{"compound": "PtCu3", "space_group": "Pm-3m", "method": "GGA-PBE", "mean distance to the nearest neighbour [Å]": 2.636, "lattice constant a [Å]": 3.728, "mean distance from the Cu site to its 12 nearest neighbours [Å]": 2.636, "measured": "a = 3.682 Å (ordered Cu3Au type)"}
{"compound": "PbO", "system": "freestanding sheet, +1.5% equibiaxial in-plane strain", "method": "GGA-PBEsol", "mean distance to the nearest neighbour [Å]": 2.227, "height between the outermost atoms [Å]": 2.681, "shortest distance from Pb to its first shell of neighbours [Å]": 2.227, "longest distance from Pb to its first shell of neighbours [Å]": 2.490}